First-principles data

GdNi (space group Cmcm), uniaxial [001] strain of -2.4% by DFT (PBE) -> distance from Gd to its farthest first-shell neighbor 3.040 Å, mean strain normal to the load axis 1.119 %